First-principles data

compound; symmetry; experiment; functional; result
Pd5Se4; P21/c, monoclinic; -; DFT (r2SCAN); "mass per unit volume 8.32 g/cm³; signed distance to the hull of all other phases (positive above) 31 meV atom⁻¹; cohesive energy 3.73 eV/atom; electronic DOS g(E_F) 0.39 per eV per atom"
MgNiBr4; R-3m, rhombohedral; -; r²SCAN+rVV10; "mass per unit volume 4.49 g/cm³; signed distance to the hull of all other phases (positive above) 9 meV atom⁻¹; cohesive energy 3.29 eV/atom"
AgHg2SbF6; P-31m, trigonal; -; r²SCAN+rVV10; "mass per unit volume 7.91 g/cm³; signed distance to the hull of all other phases (positive above) 16 meV atom⁻¹; cohesive energy 3.06 eV/atom; electronic DOS g(E_F) 0.08 per eV per atom"
SrCaMnTiO6; Pma2, orthorhombic; -; r²SCAN+U; "mass per unit volume 4.86 g/cm³; signed distance to the hull of all other phases (positive above) 30 meV atom⁻¹"
CaBi2Se4; R-3m; -; DFT (r2SCAN); "mass per unit volume 6.27 g/cm³; signed distance to the hull of all other phases (positive above) 17 meV atom⁻¹; cohesive energy 3.35 eV/atom"
Ca3Ni6RuB2; R-3m, rhombohedral; -; DFT (r2SCAN); "mass per unit volume 6.11 g/cm³; signed distance to the hull of all other phases (positive above) 42 meV atom⁻¹; cohesive energy 4.66 eV/atom; electronic DOS g(E_F) 0.73 per eV per atom"
cordierite (Mg2Al4Si5O18); -; density 2.53 g/cm³ (cordierite, ceramic); DFT (r2SCAN); "mass per unit volume 2.50 g/cm³; signed distance to the hull of all other phases (positive above) 0 meV atom⁻¹; cohesive energy 6.32 eV/atom"
MgCd3S4; Pmn21; -; r²SCAN+rVV10; "mass per unit volume 4.17 g/cm³; signed distance to the hull of all other phases (positive above) 13 meV atom⁻¹; cohesive energy 3.27 eV/atom"
Ba7Pd5; C2/m, monoclinic; -; DFT (r2SCAN); "mass per unit volume 5.61 g/cm³; signed distance to the hull of all other phases (positive above) 38 meV atom⁻¹; cohesive energy 3.38 eV/atom; electronic DOS g(E_F) 0.50 per eV per atom"
Ca2Sn2AsP3; C2, monoclinic; -; r²SCAN+rVV10; "mass per unit volume 3.75 g/cm³; signed distance to the hull of all other phases (positive above) 147 meV atom⁻¹; cohesive energy 3.74 eV/atom"
CaZn2O3; Cmc21, orthorhombic; -; DFT (r2SCAN); "mass per unit volume 4.54 g/cm³; signed distance to the hull of all other phases (positive above) 44 meV atom⁻¹; cohesive energy 4.36 eV/atom"
NbCrSi; P-62m, hexagonal; density 6.6 g/cm³ (Fe2P type, direct density measurement); DFT (r2SCAN); "mass per unit volume 6.52 g/cm³; signed distance to the hull of all other phases (positive above) 29 meV atom⁻¹; cohesive energy 5.31 eV/atom; electronic DOS g(E_F) 0.48 per eV per atom"
VFe2B4; Immm, orthorhombic; -; DFT (r2SCAN); "mass per unit volume 6.13 g/cm³; signed distance to the hull of all other phases (positive above) 3 meV atom⁻¹; cohesive energy 6.02 eV/atom; electronic DOS g(E_F) 0.38 per eV per atom"
Mg2Ge2SbP3; C2, monoclinic; -; DFT (r2SCAN); "mass per unit volume 3.52 g/cm³; signed distance to the hull of all other phases (positive above) 74 meV atom⁻¹; cohesive energy 3.29 eV/atom"
Li2MgGeO4; Pmn21; -; DFT (r2SCAN); "mass per unit volume 3.38 g/cm³; signed distance to the hull of all other phases (positive above) -14 meV atom⁻¹; cohesive energy 4.87 eV/atom"
PtIn6Ga2O8; Fm-3m, cubic; -; DFT (r2SCAN); "mass per unit volume 7.58 g/cm³; signed distance to the hull of all other phases (positive above) -36 meV atom⁻¹; cohesive energy 4.52 eV/atom"
CdHfN2; P3m1; -; DFT (r2SCAN); "mass per unit volume 9.71 g/cm³; signed distance to the hull of all other phases (positive above) 129 meV atom⁻¹; cohesive energy 5.22 eV/atom"
La2NiP2; P63/mmc, hexagonal; -; DFT (PBEsol); "mass per unit volume 6.12 g/cm³; signed distance to the hull of all other phases (positive above) 25 meV atom⁻¹; electronic DOS g(E_F) 0.35 per eV per atom"
Ho4H9; I4/mmm, tetragonal; -; DFT (r2SCAN); "mass per unit volume 8.26 g/cm³; signed distance to the hull of all other phases (positive above) 7 meV atom⁻¹; electronic DOS g(E_F) 0.18 per eV per atom"
LaCrPO6; Cc; -; r²SCAN+U; "mass per unit volume 5.05 g/cm³; signed distance to the hull of all other phases (positive above) 255 meV atom⁻¹"
Ti3VN4; Pm-3m, cubic; -; DFT (r2SCAN); "mass per unit volume 5.54 g/cm³; signed distance to the hull of all other phases (positive above) 1 meV atom⁻¹; cohesive energy 6.53 eV/atom; electronic DOS g(E_F) 0.29 per eV per atom"
neodymium orthotantalate; P21/c, monoclinic; -; hybrid DFT (HSE06); "mass per unit volume 8.15 g/cm³; signed distance to the hull of all other phases (positive above) 15 meV atom⁻¹"
BaZn2(AsO4)2; P21/c, monoclinic; -; DFT (r2SCAN); "mass per unit volume 4.36 g/cm³; signed distance to the hull of all other phases (positive above) -26 meV atom⁻¹; cohesive energy 4.46 eV/atom"
YCuSi; P63/mmc, hexagonal; -; DFT (PBEsol); "mass per unit volume 5.55 g/cm³; signed distance to the hull of all other phases (positive above) -45 meV atom⁻¹; electronic DOS g(E_F) 0.44 per eV per atom"